{"formula": "cubic ScRhNiIn", "sg": "F-43m, No. 216", "xc": "HSE06", "E_f [eV per atom]": -0.74}